{"compound": "substitutional Ga on an Al site near the amorphous Al2O3/amorphous InGaZn4O7 interface", "system": "5-coordinated site (all O) in amorphous Al2O3, 5.1 Å away from interface 2", "method": "r2SCAN", "remark": "one site in one model; shallow levels aren't counted", "stable charge q between the valence and conduction band edges of a-InGaZn4O7 [e]": 0.00}
{"compound": "near-interfacial Li_i defect in an a-HfO2/a-InGaZn4O7 stack", "system": "1.6 Å into the amorphous InGaZn4O7 from interface 2, bonded to 4 O + 1 Zn at charge +1", "method": "r2SCAN", "remark": "one site in one model; shallow levels aren't counted; includes a wider rearrangement of the stack", "stable charge q between the valence and conduction band edges of a-InGaZn4O7 [e]": 1}